Calculated properties

formula & space group & functional & formation enthalpy [eV per atom] \\
\hline
Au4TeI2 & C2/m, No. 12 & r2SCAN+D4 & -0.04 \\
orthorhombic dicalcium stannide & - & DFT-r2SCAN & -0.77 \\